Formula  Space group  Case  Theory  Calculated band gap [eV]  experimental value
LaAlO3  Imma  -  DD-r2SCANH  6.06  LaAlO3 (perovskite): band gap = 5.6 eV (d-state bandgap)
BaSr5SSe3Te2  Cm, no. 8  -  GW (G0W0 from HSE06)  3.11  -
KGaSe2  C2/c, no. 15  biaxially strained by +1.6% in the (001) plane  DFT (LDA)  2.18  -
AsP3  R3  -  DD-r2SCANH+SOC  1.58  -